Simulation summary

hexagonal La2AuZnSi2 [P-6m2, No. 187] was studied in SevenNet-0 (machine-learned potential) (remark: without LO-TO splitting), where its highest phonon wavenumber at q = 0 (without LO–TO splitting) equals 277 cm-1.